Si(111), with one H on each top Si atom, O atom (in ClOS; bonded to S, and to Si of the surface) of reacted SOCl2 (split into ClOS (on Si) and Cl (on Si)), coverage 0.87 per nm²; r²SCAN ΔSCF on r²SCAN+rVV10 geometries (remark: not checked against measurements; other products may be lower); O 1s binding energy shift relative to O bonded to S in gas-phase SOCl2: -2.40 eV; initial-state contribution to the O 1s core-level shift relative to O bonded to S in gas-phase SOCl2: -0.53 eV; electronic relaxation part of the oxygen 1s XPS shift, referenced to O attached to S in SOCl2 vapour: -1.87 eV
short-circuited RuO2(100)/Hf0.5Zr0.5O2(001)/RuO2(100) capacitor with a polar Pca2_1 film and O-terminated electrodes, 8 cation planes thick, ordered alloy, rutile RuO2 strained to fit the film, abrupt single-domain model, polarization counted from cubic fluorite, with 1 O added for each outermost cation at its top interface, at the bottom electrode; TASK on r²SCAN+rVV10 geometries (remark: the same calculation in r2SCAN+rVV10 missed its lab check; carriers spilled into the film in r2SCAN+rVV10, so barriers and fields reflect a pinned band edge, not the interface; sensitive to spin; includes any change in the interface's bonding); n-type SBH difference between polarization states (away from minus toward the electrode): 1.77 eV
the transition state of the gas-phase protolysis GeCl4 + CH3CH(CH3)OH → GeCl3OCH(CH3)2 + HCl, singlet path; ωB97X-D3(BJ); absolute value of the imaginary frequency: 312 cm⁻¹; sum of Hirshfeld atomic charges Σq over the fragment from reactant 1: -0.20 e
HfF4 in amorphous form, ligand transfer F* + Al(C2H5)3 → C2H5* + AlF(C2H5)2, which hands C2H5 to a top Hf atom (originally bonded to 6 F), lateral cell area of 1.39 nm²; rev-vdW-DF2//r²SCAN+rVV10 (remark: not checked against measurements; one site of one small amorphous model); ΔE_ads before reaction (negative if bound): -1.17 eV; E_rxn, isolated reactants to isolated products: 0.17 eV; reaction energy from the separated reactants to the adsorbed products, before desorption: -1.53 eV; energy to desorb the gaseous product: 1.71 eV
reaction Ir(hfac)(CO)2(g) + 2 HCOOH(g) → Ir(s) + CF3CHO(g) + 7 CO(g) + 1/2 H2(g) + 3 HF(g), hfac: hexafluoroacetylacetonate; CCSD(T) with measured sublimation enthalpies; change in enthalpy on reaction, ΔH, at 298 K: 2.79 eV
the reaction ZrF4(g) + 3 SiH3CH3(g) → ZrSi2(s) + SiF4(g) + 3 H2(g) + 3 CH4(g); rev-vdW-DF2 (remark: this method missed its lab check, putting depositions too far uphill); reaction energy from total electronic energies: -1.94 eV; Gibbs reaction energy at 200 °C, all gases at 1 bar each: -2.98 eV; Gibbs reaction energy at 300 °C, all gases at 1 bar each: -3.21 eV; Gibbs reaction energy at 400 °C, all gases at 1 bar each: -3.45 eV
amorphous ternary oxide containing indium and gallium in a mole ratio of 3 to 1, O atom (bonded to 3 In; to 4 In without the defect; 3.29 Å from the defect) at interstitial H (charge -1; as H on metal; nearest metals Ga at 1.6 Å, In at 2.4 Å, In at 3.1 Å, In at 3.3 Å and Ga at 3.6 Å); DFT (r2SCAN) (remark: such values missed their lab check; a learned potential made the glass; usually not the lowest form at this charge; includes a lasting rearrangement of the glass); C_Q(¹⁷O): 1.83 MHz; η_Q: 0.70
beta-Si3N4 (P63/m), Pd on Si's site, charge -2, spin 1, about Cs symmetry, nucleus: Si with 4 N at 1.64 to 1.77 Å, 2.95 Å from the atom with the most spin, mean of 2 alike; DD-PBE0 on HSE06 geometries (remark: the isotropic part lacks core polarization); ²⁹Si a_iso: -2.61 MHz; anisotropic ²⁹Si hyperfine constant b (A∥ = a + 2b): -0.54 MHz
zinc-blende indium phosphide, O(P)-O(P) associate, charge +2, C2v symmetry, local vibrational mode: the 4th highest of 6, shared by the defect's O and O; DFT (r2SCAN) (remark: the structure may be metastable in r2SCAN); fraction of the mode's kinetic energy on one of the two O atoms of the defect: 0.47; fractional contribution to the mode's kinetic energy from the defect's other oxygen atom: 0.44; tilt of the oscillation direction away from ⟨110⟩ for one of the two O atoms of the defect complex: 2 °
alpha-alumina (R-3c), Hf(Al)-V(Al) associate, charge 0, spin 1, about C1 symmetry, nucleus: Al with 6 O at 1.84 to 1.99 Å, 3.38 Å from the atom with the most spin; hybrid DFT (HSE06); ²⁷Al quadrupolar coupling constant: -2.03 MHz; quadrupolar asymmetry parameter η_Q: 0.41; Voronoi spin population of the atom: -0.004 electrons; l = 0 projected spin population in the atom's PAW sphere: -0.002 electrons; integrated p spin density inside the atomic PAW sphere: -0.004 electrons
HfF4(100) slab, reaction Hf(OiPr)2* + 2 F* → Hf vacancy + HfF2(OiPr)2(g) at a top Hf atom (originally bonded to 6 F), lateral cell area of 1.52 nm²; rev-vdW-DF2//r²SCAN+rVV10 (remark: not checked against measurements; a state may be metastable); energy change on desorption of the etch product: 3.41 eV
one adsorbed Ge atom on an Rh(100) substrate; transition-state theory on r²SCAN+rVV10 (remark: this method missed its lab check on barriers; the program warned about an electronic state); hopping rate per path in the easiest direction at 25 °C: 5.2e-05 s⁻¹; hopping rate per path in the easiest direction at 100 °C: 0.13 s⁻¹; hopping rate per path in the easiest direction at 250 °C: 1000 s⁻¹; hopping rate per path in the easiest direction at 400 °C: 140000 s⁻¹
SiO2 on the {0001} faces of 4H-SiC, Si atom (bonded to 3 C at 1.85 to 1.88 Å and 1 P at 2.18 Å; bonded to the added P; 1.4 Å into the 4H-SiC from the interface at the C face (000-1) of 4H-SiC) at a C dangling bond (backed by three Si) with P in place of the C (charge 0; 0.3 Å into the 4H-SiC from the interface at the C face (000-1) of 4H-SiC) in a stack; hybrid DFT (HSE06) (remark: one small model of the interface); IAO partial charge on Si in the ground state: 0.90 e
orthorhombic Hf0.5Zr0.5O2 sandwiched between W(001) electrodes with 6.0 additional O atoms/nm², O atom (bonded to 1 W at 2.03 Å and 2 Zr at 2.12 to 2.15 Å; 3.1 Å from the defect's centre; 2.2 Å into the orthorhombic Hf0.5Zr0.5O2 from the electrode's outer plane that the polarization points towards) at N on O's site (in the electrode's outer plane that the polarization points towards) in a stack; r²SCAN ΔSCF (remark: atoms' shifts narrowly missed their lab check; one small model of the interface; the stack has a lower, rebuilt form; includes a wider rearrangement of the stack; atoms move off their sites; the shift's zero is unsure by a few tenths of an eV); O 1s core-level binding-energy shift relative to the mean line 3 to 5.5 Å from the metal in the defect-free orthorhombic Hf0.5Zr0.5O2: -0.04 eV
the aqueous conversion of [Hf(C6H4NO2)(OH)3(H2O)2] (capped octahedral, singlet, ligand bound by 1 carboxyl O and 1 ring N) to [Hf(C6H4NO2)(OH)3(H2O)] (octahedral, singlet, ligand bound by 1 carboxyl O and 1 ring N), balanced by liquid water; ligand, in any protonation state: picolinate; ωB97M-V/SMD//B3LYP-D4 with 12 explicit outer waters and a learned potential's vibrations (remark: not checked against measurements; unsure by about 10 kJ/mol); standard Gibbs energy change (ΔG°, 25 °C): 4.0 kJ mol⁻¹
amorphous ternary oxide containing indium and zinc in a mole ratio of 1 to 2, O atom (of a hydroxyl; neighbours Zn at 2.11 Å (which has 5 O), Zn at 2.13 Å (4 O), In at 2.32 Å (5 O); H at 0.989 Å; 0.99 Å from the defect) at interstitial H (charge +1; as a hydroxyl; nearest metals Zn at 2.4 Å, Zn at 2.5 Å, Zn at 2.6 Å, In at 2.7 Å and Zn at 3.0 Å); LAK ΔSCF on r²SCAN geometries (remark: a learned potential made the glass; without the cell's charged background, about 0.2 eV higher per unit of positive charge); core-electron binding energy shift ΔCEBE of O 1s from the O mean in the defect-free film: 1.56 eV
SiO2 on Si(001), model 2, Si dangling bond (backed by three Si, a model of the Pb1 centre) near the interface, 1.1 Å into the Si from interface 2, total charge 0, reaction: Si• + HF → Si-F + H; DFT (r2SCAN) (remark: one path at one site in one model; the released atom ends up bonded, not free; an end point may not be fully relaxed; not checked against measurements); activation barrier in the forward direction: 1.28 eV
PtCl2(CO)2 adsorbed on Si-terminated PtSi(011) (axes b < a < c) precovered with 3.8 N(CH3)2 per nm², simulation cell of 1.58 nm² in the surface plane; r²SCAN+rVV10//rev-vdW-DF2 (remark: the same calculation in rev-vdW-DF2 missed its lab check on clean surfaces; an adsorbed state may be short-lived; it may split as it lands; a pose with a barely broken bond is lower; it binds differently on the clean surface); change in E_ads with respect to the pristine surface (positive = less strongly bound): 0.74 eV
interstitial N2 in amorphous Ga-Zn-O (Ga:Zn = 1:2), adjacent to a void, where the charge 0 state is an N2 molecule with one N bound to Zn (2.42 Å) and one bound to no metal, Fermi energy at the conduction band edge, relative to gaseous N2; HISS (remark: a learned potential made the glass; not checked against measurements; without dispersion; one site in one model); formation energy at charge 0: 0.91 eV
fluorinated m-ZrO2(-111) with 18.0 F/nm², reaction Zr* + 4 F* + 2 HNMe2(g) → Zr vacancy + ZrF2(NMe2)2(g) + 2 HF(g) at a top Zr atom (originally bonded to 6 F; already out on the surface, 6.4 Å from its lattice site), 1.33 nm² supercell with the surface rebuilt; ωB97M-V//r²SCAN+rVV10 (remark: r2SCAN+rVV10 missed its lab check on which materials etch; the surface has many rebuilt forms, and lower ones may exist; the surface is metastable, as it has a lower form); overall reaction energy, normalized per atom removed: 4.88 eV
C on Si's site near the interface of Al2O3 on 4H-SiC(0001), 4.2 Å into the 4H-SiC from interface 1, the Si face, (0001), of 4H-SiC against Al2O3, at a site bonded to 4 C, Fermi level at the VBM of 4H-SiC, against graphite and Si; hybrid DFT (HSE06) (remark: one site in one model; not checked against measurements); formation energy of the defect with charge q = 0: 3.81 eV
amorphous ternary oxide containing indium and zinc in a mole ratio of 2 to 1, In atom (neighbours O at 2.06, 2.09, 2.09, 2.09 and 2.28 Å; nearest metal In at 3.25 Å; 2.26 Å from the defect) at an O vacancy (charge +2; the missing O was bonded to 3 In and 1 Zn; nearest metals In at 2.3 Å, In at 2.3 Å, In at 2.6 Å, Zn at 2.7 Å and In at 3.3 Å); LAK on r²SCAN geometries (remark: such values missed their lab check, which had only other elements; a learned potential made the glass; includes a lasting rearrangement of the glass); QCC C_Q for In-115: -207 MHz; η_Q: 0.22
Si3Ge (P-4m2) with B on 0.521% of the Si sites (1.9×10²⁰ cm⁻³), ordered alloy, periodic array of neutral dopants, site beside 4 Si, at the undoped r2SCAN lattice, site symmetry -42m, no spin-orbit coupling; TASK on r²SCAN geometries (remark: not checked against measurements; another form is close in energy, and other methods may prefer it); ratio of doped to pristine band group velocity at the Fermi level, with supercell folding corrected for: 1; spectral weight of the unfolded band at the Fermi surface: 96 %; contribution of boron orbitals to the band on the Fermi surface (FS): 0.8 %; wavefunction weight of the undoped band on the replaced atom at k_F: 0.3 %
CH2C(O)CHCHCHCH adsorbate on Pt(111); r²SCAN+rVV10//rev-vdW-DF2 (remark: the same calculation in rev-vdW-DF2 missed its lab check); energy of formation from CH4(g), H2O(g) and H2(g): 6.09 eV
zirconium nitride (Fm-3m), freestanding 0.23 nm (100) film, 1 monolayer, 300 K, transport along [011]; DFT (r2SCAN) (remark: not checked against measurements; magnetic here, unlike the bulk, perhaps spuriously; functionals differ widely on its moments; another spin state competes); ballistic conductance per unit width: 2.21 G₀/nm; Sharvin conductance per unit cross section G_Sh/A: 0.746 ×10¹⁵ S/m²; conductance per unit cross section relative to bulk in the ballistic limit: 0.661; conductivity normalised by its bulk value at the same constant τ: 0.389; percentage of ballistic conductance carried by majority-spin electrons: 77 %
reaction CoCp2* → Co(Cp)* + (Cp)* on Co/Si-terminated CoSi(100) precovered with 6.4 Cl per nm², simulation cell of 1.56 nm² in the surface plane; RPBE//rev-vdW-DF2 (remark: any barrier to entering the layer is left out; DFT didn't follow the whole path); transition-state energy referenced to the vapour-phase reactant: 1.97 eV
m-zirconia, Nb(Zr)-Sr(Zr) associate, charge 0, spin 1/2, about C1 symmetry, nucleus: Zr with 7 O at 2.03 to 2.48 Å, 2.04 Å from the atom with the most spin; DD-PBE0 on HSE06 geometries (remark: this charge is never the stable one); quadrupole interaction constant eQV_zz/h for zirconium-91: 30.4 MHz; Voronoi spin population of the atom: -0.016 electrons
reaction Si2Cl6* → 2 SiCl3* on Si-terminated CoSi2(111) precovered with 0.7 iPr-dad per nm², 1.49 nm² cell, iPr-dad: 1,4-diisopropyl-1,4-diazabutadiene; r²SCAN+rVV10//rev-vdW-DF2 (remark: the same calculation in rev-vdW-DF2 missed its lab check on clean surfaces' barriers; only an estimate, as no saddle converged; the clean surface's cell may differ in width; the clean surface's value is doubtful); change in transition-state energy from the clean surface, with both energies relative to the gas: -0.64 eV
cubic indium oxide, point defect La(In), In site with C2 symmetry, charge state +2; hybrid DFT (HSE06); on-site force constant of La along the softest direction: 14.3 eV/Å²; on-site force constant of La along the intermediate principal axis: 18.2 eV/Å²; maximum principal value of the onsite force-constant tensor Φ_ii of the lanthanum atom: 23.7 eV/Å²
amorphous In-Ga-Zn oxide (In:Ga:Zn = 3:1:1), H atom (neighbours Zn at 1.66 Å (which has 4 O), In at 2.15 Å (5 O), In at 2.36 Å (5 O); nearest O at 2.42 and 2.47 Å) at an O vacancy with one H 2.9 Å away (charge 0; as H on metal; the missing O was bonded to 2 In, 1 Ga and 1 Zn; the metals nearest to the vacant site are Ga at 1.6 Å, In at 2.2 Å, In at 2.3 Å, Zn at 2.4 Å and Ga at 3.2 Å); DFT (r2SCAN) (remark: a learned potential made the glass; the structure isn't a minimum in HSE06; it may ionize in a larger cell; this form is never the stable one in HSE06); site-projected s spin magnetisation (PAW sphere): 0.016 electrons
wurtzite AlN (P63mc), Ca on Al's site next to Ga on Al's site, charge +1, spin 1, about C1 symmetry, nucleus: Al with 4 N at 1.86 to 1.91 Å, 5.27 Å from the atom with the most spin; r²SCAN on HSE06 geometries (remark: the isotropic part lacks core polarization); ²⁷Al isotropic hyperfine coupling constant: -11.6 MHz; axial part b of the aluminum-27 hyperfine interaction (A∥ = A_iso + 2b): 0.34 MHz
clean MgO(100) surface, ordered monolayer of C6H6O (R-OH → RO* + H*, R = phenyl, H* on a surface anion), 4.55 molecules/nm², 2 per cell; optB88-vdW on rev-vdW-DF2 geometries (remark: this kind of calculation missed its lab check; such changes were mostly too negative; protons moved, so the layer isn't quite the equation's product); work function shift relative to the uncoated surface, from the vacuum potential step in the absence of band bending: 0.84 eV